First-principles data

A (110)-cut slab of CaYS<sub>2</sub> (about 11 Å thick ({100} on the underlying cubic axes)) was studied in PBEsol, where its density of states within about 0.2 eV of the Fermi level equals 0.281 states/eV per atom.

The (100) surface of Mg2GaAl2 [P2/m] (13.0 Å film) was studied in vdW-DF, where its density of states within about 0.2 eV of the Fermi level equals 0.403 states/eV per atom.

the Mn<sub>2</sub>ZnC (11-20) surface [No. 166] (8.4 Å film) was studied in HSE06, where its density of states within about 0.2 eV of the Fermi level equals 0.347 states/eV per atom, its spin polarisation near the Fermi level equals -25.05 % and its largest spin moment on one atom equals 3.310 μB.

the ordered Mg<sub>0.5</sub>Zn<sub>0.5</sub>La (110) surface [No. 225] (5.4 Å film) was studied in r2SCAN+D3(BJ)-ATM, where its density of states within about 0.2 eV of the Fermi level equals 1.401 states/eV per atom.